First-principles data

N3 Ti1 V1 in Cc, #9 by r2SCAN -> hydrostatic piezoelectric coefficient 7.1 pC/N, largest piezoelectric shear coefficient 7.9 pC/N, largest coupling of a shear thickness vibration 1.4 %
B2 Cs1 Nb1 O6 in Cm, #8 by r2SCAN -> hydrostatic piezoelectric coefficient 13.7 pC/N, largest piezoelectric shear coefficient 40.0 pC/N, largest coupling of a shear thickness vibration 22.6 %
As1 Na3 S3 in P2₁3, #198 by r2SCAN+rVV10 -> hydrostatic piezoelectric coefficient 0.0 pC/N, largest piezoelectric shear coefficient 4.4 pC/N, largest coupling of a shear thickness vibration 0.4 %
Ho1 Na1 O6 Ti2 in Pmn2₁, #31 by r2SCAN -> hydrostatic piezoelectric coefficient 12.7 pC/N, least principal strain coefficient in a field along the polar axis -3.3 pC/N, largest piezoelectric shear coefficient 120.1 pC/N, largest coupling of a shear thickness vibration 48.0 %
Cr2 Li1 O8 Tb1 in P4̄n2, #118 by r2SCAN -> hydrostatic piezoelectric coefficient 0.0 pC/N, largest piezoelectric shear coefficient 3.4 pC/N, largest coupling of a shear thickness vibration 0.1 %
Ca2 H3 O6 Sb1 in Pmn2₁, #31 by r2SCAN -> hydrostatic piezoelectric coefficient 9.0 pC/N, least principal strain coefficient in a field along the polar axis -0.1 pC/N, largest piezoelectric shear coefficient 5.5 pC/N, largest coupling of a shear thickness vibration 1.9 %
Ag1 K2 Nb1 O4 in Amm2, #38 by r2SCAN -> hydrostatic piezoelectric coefficient 31.1 pC/N, least principal strain coefficient in a field along the polar axis -3.8 pC/N, largest piezoelectric shear coefficient 326.4 pC/N, largest coupling of a shear thickness vibration 80.0 %
I1 K1 O3 in Pna2₁, #33 by r2SCAN -> hydrostatic piezoelectric coefficient 25.3 pC/N, least principal strain coefficient in a field along the polar axis -13.5 pC/N, largest piezoelectric shear coefficient 30.9 pC/N, largest coupling of a shear thickness vibration 7.8 %
SrZn2O3 in Cmc21 by r2SCAN -> hydrostatic piezoelectric coefficient 0.7 pC/N, least principal strain coefficient in a field along the polar axis -12.1 pC/N, largest piezoelectric shear coefficient 24.3 pC/N, largest coupling of a shear thickness vibration 18.4 %
Ga2O3 in Cc by r2SCAN -> hydrostatic piezoelectric coefficient 21.1 pC/N, largest piezoelectric shear coefficient 50.8 pC/N, largest coupling of a shear thickness vibration 30.5 %
Ca7 Mg5 O24 Te4 in P1, #1 by r2SCAN -> hydrostatic piezoelectric coefficient 0.8 pC/N, largest piezoelectric shear coefficient 6.2 pC/N, largest coupling of a shear thickness vibration 2.0 %
Li2PO2N in Cmc21 by r2SCAN+rVV10 -> hydrostatic piezoelectric coefficient 0.4 pC/N, least principal strain coefficient in a field along the polar axis -3.3 pC/N, largest piezoelectric shear coefficient 6.9 pC/N, largest coupling of a shear thickness vibration 5.6 %
2H-SiC in P63mc by r2SCAN -> hydrostatic piezoelectric coefficient 0.1 pC/N, least principal strain coefficient in a field along the polar axis -0.2 pC/N, largest piezoelectric shear coefficient 0.7 pC/N, largest coupling of a shear thickness vibration 0.1 %
Na2 O3 Te1 in Cc, #9 by r2SCAN -> hydrostatic piezoelectric coefficient 7.0 pC/N, largest piezoelectric shear coefficient 24.3 pC/N, largest coupling of a shear thickness vibration 17.7 %
K1 O12 Sb3 Zn4 in R3, #146 by r2SCAN -> hydrostatic piezoelectric coefficient 0.3 pC/N, least principal strain coefficient in a field along the polar axis -0.5 pC/N, largest piezoelectric shear coefficient 9.0 pC/N, largest coupling of a shear thickness vibration 2.7 %
Cs2 S3 in Cmc2₁, #36 by r2SCAN+rVV10 -> hydrostatic piezoelectric coefficient 0.7 pC/N, least principal strain coefficient in a field along the polar axis -7.9 pC/N, largest piezoelectric shear coefficient 16.0 pC/N, largest coupling of a shear thickness vibration 1.6 %
K1 Li2 Nb1 S4 in I4̄2m, #121 by r2SCAN -> hydrostatic piezoelectric coefficient 0.0 pC/N, largest piezoelectric shear coefficient 22.9 pC/N, largest coupling of a shear thickness vibration 3.8 %
CaGeP2S6 in Pc by r2SCAN+rVV10 -> hydrostatic piezoelectric coefficient 14.5 pC/N, largest piezoelectric shear coefficient 20.2 pC/N, largest coupling of a shear thickness vibration 5.2 %
Hf1 O4 Zr1 in P2₁2₁2, #18 by r2SCAN -> hydrostatic piezoelectric coefficient 0.0 pC/N, largest piezoelectric shear coefficient 4.5 pC/N, largest coupling of a shear thickness vibration 0.3 %
hexagonal BiPO₄ in P3₁21, #152 by r2SCAN -> hydrostatic piezoelectric coefficient 0.0 pC/N, largest piezoelectric shear coefficient 41.4 pC/N, largest coupling of a shear thickness vibration 23.6 %
Ge1 Na2 O4 Sr1 in Cmc2₁, #36 by r2SCAN -> hydrostatic piezoelectric coefficient 14.0 pC/N, least principal strain coefficient in a field along the polar axis -20.7 pC/N, largest piezoelectric shear coefficient 48.5 pC/N, largest coupling of a shear thickness vibration 8.7 %
Bi1 La1 Nb2 O8 in P2, #3 by r2SCAN -> hydrostatic piezoelectric coefficient 3.0 pC/N, least principal strain coefficient in a field along the polar axis -3.2 pC/N, largest piezoelectric shear coefficient 58.8 pC/N, largest coupling of a shear thickness vibration 10.2 %
Cd1 F1 H1 O1 in Pmn2₁, #31 by r2SCAN -> hydrostatic piezoelectric coefficient 1.2 pC/N, least principal strain coefficient in a field along the polar axis -1.7 pC/N, largest piezoelectric shear coefficient 10.3 pC/N, largest coupling of a shear thickness vibration 3.2 %
SrCaIBr3 in P21 by r2SCAN+rVV10 -> hydrostatic piezoelectric coefficient 16.1 pC/N, least principal strain coefficient in a field along the polar axis -4.4 pC/N, largest piezoelectric shear coefficient 15.2 pC/N, largest coupling of a shear thickness vibration 3.1 %
Li2HgBr4 in Pmn21 by r2SCAN+rVV10 -> hydrostatic piezoelectric coefficient 2.9 pC/N, least principal strain coefficient in a field along the polar axis -20.1 pC/N, largest piezoelectric shear coefficient 46.7 pC/N, largest coupling of a shear thickness vibration 14.0 %
Ba1 Ga2 O3 S1 in Imm2, #44 by r2SCAN -> hydrostatic piezoelectric coefficient 0.9 pC/N, least principal strain coefficient in a field along the polar axis -3.2 pC/N, largest piezoelectric shear coefficient 5.1 pC/N, largest coupling of a shear thickness vibration 1.3 %
F2 Pb1 in Amm2, #38 by r2SCAN -> hydrostatic piezoelectric coefficient 38.4 pC/N, least principal strain coefficient in a field along the polar axis -16.2 pC/N, largest piezoelectric shear coefficient 55.4 pC/N, largest coupling of a shear thickness vibration 11.4 %
B2 O12 Rb3 Ta3 in P6̄2m, #189 by r2SCAN -> hydrostatic piezoelectric coefficient 0.0 pC/N, largest piezoelectric shear coefficient 4.0 pC/N, largest coupling of a shear thickness vibration 1.0 %
O4 P1 Tl3 in P6₃, #173 by r2SCAN -> hydrostatic piezoelectric coefficient 12.5 pC/N, largest piezoelectric shear coefficient 5.2 pC/N, largest coupling of a shear thickness vibration 0.4 %
CsV3O6(SeO3)2 in P63 by r2SCAN -> hydrostatic piezoelectric coefficient 3.9 pC/N, least principal strain coefficient in a field along the polar axis 1.1 pC/N, largest piezoelectric shear coefficient 1.6 pC/N, largest coupling of a shear thickness vibration 0.0 %
Li3 S4 V1 in I4̄2m, #121 by r2SCAN -> hydrostatic piezoelectric coefficient 0.0 pC/N, largest piezoelectric shear coefficient 27.3 pC/N, largest coupling of a shear thickness vibration 6.1 %
Be1 Cl4 Li2 in Pmn2₁, #31 by r2SCAN -> hydrostatic piezoelectric coefficient 0.6 pC/N, least principal strain coefficient in a field along the polar axis -9.3 pC/N, largest piezoelectric shear coefficient 17.6 pC/N, largest coupling of a shear thickness vibration 6.4 %